First-principles data

According to r²SCAN, monoclinic Y2Ru2Si [C2/c, no. 15] has a mean net atomic charge of Y from Bader analysis of 1.60 e, a mean net atomic charge of Ru from Bader analysis of -1.55 e and a mean net atomic charge of Si from Bader analysis of -0.10 e.
At the r²SCAN+rVV10 level, rhombohedral InHfTe2 [R3m, no. 160] shows a mean net atomic charge of In from Bader analysis of 0.40 e, a mean net atomic charge of Hf from Bader analysis of 1.69 e and a mean net atomic charge of Te from Bader analysis of -1.05 e.